Calculated properties

| Formula | Symmetry | Case | Theory | Computed band gap Eg [eV] |
|---|---|---|---|---|
| hexagonal Nb2AuC (niobium gold carbide) | P63/mmc, No. 194 | under biaxial strain of +2% in the (11-20) plane | PBEsol | 0.00 |